First-principles data

PBE gives quadruple perovskite NaCu₃Ru₄O₁₂ a magnetic moment per atom of 0.0 μB per atom. r²SCAN predicts that tetragonal Li₃Hg₂Re₃O₁₂ (space group I-4m2) has a heat of formation of -1.8 eV/atom.